DFT results

Within r²SCAN, Eu3Zn2Sb3O14 (space group R-3m) is found to have a hole effective mass mh* in the (001) plane of 3.1 mₑ and an effective mass of holes in the c direction of 6.9 mₑ.
rhombohedral MoUMg2O6 (space group R3, #146) was studied in r²SCAN+U, where its hole effective mass mh* in the (001) plane equals 8.0 mₑ and its effective mass of holes in the c direction equals 6.2 mₑ.